| formula | symmetry | case | functional | remark | shift of the defect formation energy on -1.5% hydrostatic volume change, q = +1, Fermi level pinned at the valence band maximum [meV] | shift of the defect formation energy on +1.5% hydrostatic volume change, q = +1, Fermi level pinned at the valence band maximum [meV] | strain-induced shift in formation energy under -2% in-plane biaxial strain on (001), q = +1, EF = E_VBM [meV] | strain-induced shift in formation energy under +2% in-plane biaxial strain on (001), q = +1, EF = E_VBM [meV] | ΔE_form (-1% strain, uniaxial stress ∥ [100], q = +1, EF at VBM, most stable orientation) [meV] | ΔE_form (+1% strain, uniaxial stress ∥ [100], q = +1, EF at VBM, most stable orientation) [meV] |
|---|---|---|---|---|---|---|---|---|---|---|
| 4H-SiC | P6_3mc | As incorporated on the Si sublattice paired with Sc incorporated on the Si sublattice, ground-state structure at each charge state q | HSE06 | not checked against measurements | 240 | -236 | 740 | -586 | 191 | -104 |